Calculated properties

LaY3Se6 (No. 11); AMSET without the carriers' screening of phonons (r²SCAN's bands fitted to HSE06's, with spin-orbit coupling); share of polar phonons in the pure crystal's scattering of electrons at 600 K: 98 %; ratio of the best axis's peak power factor with electrons at 600 K by AMSET to the worst axis's at that doping: 11.9; peak power factor with electrons at 600 K by AMSET along the best axis: 7.1 μW/(cm K²); conductivity with 10¹⁹ electrons per cm³ at 600 K by AMSET: 14 S/cm; mobility with 10¹⁹ electrons per cm³ at 600 K by AMSET: 9 cm²/(V s)
chalcopyrite ZnSiAs2; AMSET without the carriers' screening of phonons (r²SCAN's bands fitted to HSE06's, with spin-orbit coupling); share of polar phonons in the pure crystal's scattering of electrons at 600 K: 90 %; ratio of the best axis's peak power factor with electrons at 600 K by AMSET to the worst axis's at that doping: 1.2; peak power factor with electrons at 600 K by AMSET along the best axis: 74.1 μW/(cm K²); conductivity with 10¹⁹ electrons per cm³ at 600 K by AMSET: 202 S/cm; mobility with 10¹⁹ electrons per cm³ at 600 K by AMSET: 126 cm²/(V s)